Calculated properties

| formula | case | method | remark | excess energy over a mechanical mixture of 0.75 perovskite BaTiO<sub>3</sub> and 0.25 perovskite BaSnO<sub>3</sub> [meV per formula unit] |
|---|---|---|---|---|
| (001)-oriented BaTiO<sub>3</sub>/BaSnO<sub>3</sub> perovskite superlattice | 3 and 1 cation planes in turn, stress-free | HSE06 on r2SCAN+rVV10 geometries | not checked against measurements | 5.9 |